Simulation summary

carbon dioxide (CO2) in I-42d by GAM => K0 154 GPa [expt.: bulk modulus = 136 GPa (V (partially collapsed β-cristobalite), EOS fit to 8-65 GPa data, XRD equation of state)]
AuCu2GeTe4 in I-42m by r2SCAN => formation enthalpy -0.12 eV per atom
C7H7FO4 in P-1 by LDA => computed Eg^dir 2.784 eV
ordered PbS0.4Se0.4Te0.2 in C2/m, -2.25% uniaxial strain along [010] by HSE06 => distance from sulfur to the furthest atom in its first coordination sphere 3.112 Å, mean transverse strain ε_trans 0.179 %
V2CrMo in P4/mmm, on the lattice of V2CrMn by PBEsol => elastic tensor component C13 246.3 GPa, elastic tensor component C33 591.6 GPa, elastic tensor component C44 83.02 GPa, largest atomic spin magnetic moment 0.000 Bohr magnetons, ν (Hill average) 0.360, vL (polycrystal) 7.568 km s⁻¹
SiTe2 in P63/mmc by BEEF-vdW (remark: doubtful) => DOS within ~0.2 eV of EF 0.617 states/eV per atom
Pd2GeSe6 in C2/m by r2SCAN+D3(BJ) => computed E_gap 0.00 eV
Sr3MoO6 in P2_1/c, -2% biaxial strain in the (100) plane by PBEsol => me* 0.98 m_0
Ta5Ge2C3 in R-3m by r2SCAN => density 13.33 g/cc, average nearest-neighbor distance ⟨dNN⟩ 2.302 Å, lattice parameter a 3.211 Å, unit-cell parameter c 45.45 Å, avg. NN distance at the Ge site (12 neighbors) 2.957 Å
ordered HgSe0.75S0.25 in P-1 by r2SCAN+D4 (remark: doubtful: it includes the strain energy of another functional's geometry) => ΔE vs. Pm order -0.373 meV per atom
Pt2CuAl4 in I4/mmm by r2SCAN (remark: doubtful) => elastic tensor component C12 55.15 GPa
NaAg2LaP2 in P-3m1 by r2SCAN => density 5.786 g/cc, average nearest-neighbor distance ⟨dNN⟩ 2.710 Å, lattice parameter a 4.348 Å, unit-cell parameter c 7.705 Å, avg. NN distance at the Ag site (7 neighbors) 2.857 Å
Y2TaNbO8 in P2 by mBJ => directionally averaged hole effective mass (harmonic mean) 2.165 m_0, median optical transition energy E_med 9.415 eV
Ti4Mn in I4/m by PET-OMat-S (machine-learned potential) => Voigt–Reuss–Hill shear modulus 40.81 GPa, polycrystalline Young's modulus (Hill) 110.2 GPa, elastic tensor component C11 178.9 GPa, elastic tensor component C12 96.96 GPa, elastic tensor component C13 81.84 GPa, elastic tensor component C33 224.4 GPa
HfMgTi2P2 in I4mm by mTASK (remark: doubtful: the average over energy may be far from the value at the Fermi level itself, and can even change the other way) => DOS within ~0.2 eV of EF 0.739 states/eV per atom
La3Cu4In4 in I-43m by PET-OMat-S (machine-learned potential) => vL (polycrystal) 3.661 km s⁻¹, vt (polycrystal) 1.800 km s⁻¹, θD from the mean sound velocity 210.2 K